{"compound": "LaNiZnGa", "space_group": "R3m", "method": "PET-OMat-S (machine-learned potential)", "Voigt–Reuss–Hill shear modulus [GPa]": 24.88, "modulus of elasticity (Hill average) [GPa]": 66.93, "stiffness matrix element C11 [GPa]": 116.3, "stiffness matrix element C12 [GPa]": 68.03, "stiffness matrix element C13 [GPa]": 54.27, "stiffness matrix element C33 [GPa]": 81.27}
{"compound": "RhTi", "space_group": "#63", "system": "in the unit cell of VRh", "method": "PBEsol", "N(E) within ~0.4 eV of EF [states/eV per atom]": 0.890}
{"compound": "TiAu2Al", "space_group": "P63/mmc", "method": "HSE06", "computed band gap [eV]": 0.00}
{"compound": "Cu4Pt5", "space_group": "#139", "method": "MACE-MPA-0 (machine-learned potential)", "lowest q = 0 optical phonon frequency ν_opt (minus sign if imaginary) [cm^-1]": 78.41}
{"compound": "C6Ti5Zr", "space_group": "#164", "method": "MS-B86bl", "remark": "doubtful: it includes the strain energy of another functional's geometry", "formation energy from the elements [eV/atom]": -0.88}
{"compound": "GaNiY2", "space_group": "#123", "method": "LDA (VWN)+SOC", "N(E) within ~0.2 eV of EF [states/eV per atom]": 0.581}
{"compound": "CaO6Zn5", "space_group": "#157", "method": "r2SCAN", "formation energy from the elements [eV/atom]": -1.86}
{"compound": "As2S5", "space_group": "#43", "method": "LDA", "aggregate shear-wave velocity VS [km/s]": 1.675, "Debye temperature ΘD from the average sound velocity [K]": 191.4}
{"compound": "Bi4CdGa4Te", "space_group": "#160", "method": "SOGGA", "mean atomic volume [Å3/atom]": 31.8}
{"compound": "α-Cl6W", "system": "pressurized to 4 GPa", "method": "revM11", "computed Eg^dir [eV]": 7.213}
{"compound": "SrPt2Al9", "space_group": "P6/mmm", "method": "r2SCAN", "mean atomic volume [Å3/atom]": 19.2}
{"compound": "AgH2N", "space_group": "P-421m", "method": "HSE06+D3(BJ)", "formation energy from the elements [eV/atom]": 0.19}